First-principles data

Crystal  Symmetry  Functional  Result
tetragonal CaPdSn₃  I4mm  r2SCAN  absorption of a small sphere in water (400 to 700 nm) 12 μm²/μm³; absorption of a small sphere in water (700 to 1350 nm) 5.0 μm²/μm³
tetragonal AgAu₂SiTe₄  I4̄2m  r2SCAN+rVV10  mean Bader basin volume (Ag) 24.6 Å³; mean Bader basin volume (Au) 28.4 Å³; mean Bader basin volume (Si) 17.7 Å³; mean Bader basin volume (Te) 34.0 Å³
MgBeSi2P4  I-4  r2SCAN  hole mass (in the ab plane) 0.66 m_e; hole mass (along c) 0.63 m_e
D019 Mg₃Al  -  r2SCAN  volume 20.6 Å³/atom
monoclinic MgGaAlTe₂Se₂  C2  r2SCAN+rVV10  hole mass (at 2° from a) 0.26 m_e; hole mass (along b) 1.6 m_e; hole mass (at 2° from the normal to the ab plane) 20 m_e
orthorhombic Na₂Ba₄Tc₂O₁₁  Amm2  r2SCAN  formation energy -2.38 eV/atom
rhombohedral Ta₂MnFe₃  R3̄m  r2SCAN  interband ε2 (3 eV) 17; interband ε2 (5 eV) 10
SrIrGe3  I4mm  r2SCAN  volume 20.3 Å³/atom
monoclinic BeFeGe₂O₆  C2/c  HSE06  sizes of the largest moments within atomic spheres (Fe) 3.47 μB
Sc5Au4Sn  P4/mmm  r2SCAN  interband ε2 (3 eV) 9.3; interband ε2 (5 eV) 8.6
Sr2Mg4SnGe3  P-4m2  r2SCAN  nearest neighbours (Mg–Ge) 2.59 Å; nearest neighbours (Mg–Sn) 2.83 Å; nearest neighbours (Sr–Mg) 3.50 Å
hexagonal Y₂CuGa₂Ge  P6̄m2  r2SCAN  field gradient Vzz (Ge) 0.59 ×10²¹ V/m²; field gradient's asymmetry (Ge) 0.00; quadrupole coupling size (Ge) 2.78 MHz; highest NQR line (Ge) 0.463 MHz